DFT results

compound, symmetry, functional, formation enthalpy [eV atom⁻¹]
Na2Ga5Ge3, P-4m2, DFT-r2SCAN, -0.09